First-principles data

r²SCAN+rVV10 gives the reaction C4H4N* + H2 → pyrrole + H* at a full inhibitor layer of pyrrole (bound by pyrrole + OH* → C4H4N* + H2O; 2.7 per nm²) on amorphous Al2O3 with 7.2 OH per nm² (1.11 nm² cell) (remark: this method missed its lab check on layers' densities and losses; a higher saddle may lie on the way; one patch of a glass that a learned potential made; the slab has a lower form) an E_a from the adsorbed state of 1.71 eV and a saddle-point energy relative to the isolated reactants of 1.59 eV.

rev-vdW-DF2 predicts that an ordered monolayer of the phosphonic acid C10H6F17O3P (R-PO(OH)2 → RPO3H* + H*, R = 1H,1H,2H,2H-perfluorodecyl, H* on a surface anion) on bare monoclinic HfO2(-111) (3.44 molecules per nm², 3 per cell) (remark: this kind of calculation missed its lab check) has a d_SAM (top uncoated-surface atom to top adsorbate atom, excl. H) of 14.2 Å.